Calculated properties

Within GGA-PBEsol, ZnSbO2I (P21/m) is found to have a ⟨d⟩ from the Zn site to its 4 NNs of 2.118 Å. Within r²SCAN, AgZnInS3 (Cm) is found to have a ⟨d⟩ from the Zn site to its 4 NNs of 2.347 Å. Within r²SCAN, MgZn3SeTe2S (Pm) is found to have a ⟨d⟩ from the Zn site to its 4 NNs of 2.543 Å. Within r²SCAN, Li2ZnGeS2Se2 (C2) is found to have a ⟨d⟩ from the Zn site to its 4 NNs of 2.420 Å. ZnCd3S2Te2 (Cm) was studied in r²SCAN, where its ⟨d⟩ from the Zn site to its 4 NNs equals 2.480 Å. Au2ZnSiSe2Te2 (C2) was studied in GGA-PBEsol, where its ⟨d⟩ from the Zn site to its 4 NNs equals 2.579 Å. Cs2Zn2SnTe4 (C2/m) was studied in r²SCAN, where its ⟨d⟩ from the Zn site to its 4 NNs equals 2.717 Å. Sr2ZnIn3 (Cm) was studied in r²SCAN, where its ⟨d⟩ from the Zn site to its 4 NNs equals 2.856 Å.